First-principles data

With HSE, we obtain for the vacancy-H pair (V_Ge–Hᵢ) in Ge-I (net spin moment: 1 μB for charge 0, 0 μB for charge -1) (remark: the spin is unsure; such energies were too low in their lab check) a vertical emission energy for radiative electron capture at charge state 0 of 0.48 eV, a vertical photoionisation energy for electron release from charge state -1 of 0.72 eV, a vertical emission energy for recombination of a valence band hole with the defect in charge state -1 of 0.07 eV and a vertical excitation energy from the VBM to the defect level, initial charge state 0 of 0.31 eV.